DFT results

r2SCAN+rVV10 run on NH2/NH-terminated β-Si3N4(0001) with 6.0 NH2 nm⁻² and 6.0 NH nm⁻², surface N atom (bonded to 2 H and Si, and to Al of the adsorbate; donating an H bond to N; level with the adsorbate-free surface's top heavy atom; one of 2 alike) beside the adsorbed product of the step N-H* + AlMe2Cl → N-AlMeCl* + CH4, adsorption density 0.67 nm⁻² (remark: the product may have lower forms) finished: bonded N–H distance = 1.02 angstrom, bonded N–Si distance = 1.78 angstrom, length of the N-Al bond to the adsorbed species = 2.24 angstrom, H···acceptor distance of the hydrogen bond donated to N = 2.20 angstrom
r2SCAN+rVV10 run on non-crystalline SiO2 carrying 4.1 OH per nm² of surface, N atom (in a molecule with no bond to the surface; bonded to 2 H and C; accepting an H bond from O) of intact adsorbed aniline, adsorption density 0.69 nm⁻² (remark: one small patch, and a learned potential made the glass; the surface is metastable, as it has a lower form) finished: bonded N–H distance = 1.01 angstrom, bonded N–C distance = 1.41 angstrom, length of the hydrogen bond accepted from oxygen, measured between H and the acceptor = 1.75 angstrom, perpendicular height above the outermost heavy atom of the adsorbate-free substrate = -1.7 angstrom